First-principles data

Compound; Symmetry; Case; Method; Remark; Result
gaseous Sb(vinyl)3; -; name: trivinylantimony; binary-encounter-Bethe (BEB) theory on Hartree-Fock orbitals with an ωB97M-V threshold; not checked against measurements; "maximum total ionisation cross section by electron impact 19.1 Å²; energy of the electron-impact ionisation cross-section maximum 67 eV"
exchange reaction TiCl4(g) + SiH2Cl2(g) → TiHCl3(g) + SiHCl3(g); -; -; ωB97X-D3(BJ); -; "transition-state entropy at 298 K and 1 bar (relative to the separated reactants, singlet path) -160.4 J/(mol K); zero-point contribution to the transition-state enthalpy (relative to the separated reactants, singlet path) 4.5 kJ/mol"
a single Mo adatom on Mo(110) with Al in a quarter of its top layer; -; -; RPBE; "the same calculation in r2SCAN+rVV10 missed its lab check on metal adatoms; the added element's arrangement is assumed"; atomic adsorption energy with respect to the isolated atom (negative means binding) -4.460 eV
the gas-phase dissociative ionization e⁻ + ReO2(OMe) → ReO2⁺ + OCH3 + 2 e⁻; -; -; r²SCAN-D4//ωB97X-D3(BJ); "not checked against measurements; a ground state's spin is unsure"; minimum energy thermochemically required for the reaction at 0 K 13.88 eV
3C-silicon carbide; F-43m; interstitial H atom, 3C polytype, charge 0, spin 1/2, about Cs symmetry, nucleus: C with 1 H at 1.08 Å and 3 Si at 1.87 Å, 2.74 Å from the atom with the most spin; HSE06; "this charge is never the stable one; the cell is far too small for this state"; "A_iso(¹³C) 40.9 MHz; axial component b of the carbon-13 hyperfine tensor (A∥ = a + 2b) 1.19 MHz; spin density integrated over the atom's Voronoi cell 0.013 electrons; PAW-sphere s spin population of the atom 0.006 electrons; l = 1 component of the spin population in the atom's PAW sphere 0.007 electrons"
a Si dangling bond (backed by three O) near the interface of SiO2 on Si(001) (model 2); -; 2.6 Å into the amorphous SiO2 from interface 1, total charge 0, reaction: Si-H + H2O → Si-OH + H2; HSE06; "one path at one site in one model; not checked against measurements"; forward barrier height 1.89 eV
Al_5 on θ-TaN(0001) terminated by 1 ML NH at the next N sites; -; lowest form found, unreacted with the surface; PBEsol; "the same calculation in r2SCAN+rVV10 missed its lab check; rests on an intact structure that is metastable against reacting with the surface; an idealized termination"; energy cost of splitting off one atom as an isolated adatom -0.36 eV
bilayer of a-Hf0.5Zr0.5O2 on top of a-SiO2; -; "O atom (bonded to 2 Si at 1.70 to 1.71 Å and 1 Zr at 2.36 Å; 1.4 Å into the amorphous SiO2 from the interface) in a stack"; PBEsol ΔSCF on HSE06 geometries; "atoms' shifts narrowly missed their lab check; one small model of the interface; includes this model's interface dipole"; "ΔEB(O 1s) referenced to the average line position inside the a-Hf0.5Zr0.5O2 layer 2.18 eV; initial-state (IS) term of the O 1s core-level shift (CLS) with the mean line inside the amorphous Hf0.5Zr0.5O2 taken as zero 1.12 eV; final-state part of the O 1s CLS (vs. a-Hf0.5Zr0.5O2 interior mean) 1.06 eV"